MnCo2Ga3 (P-3m1) by r2SCAN -> formation energy -0.14 eV/atom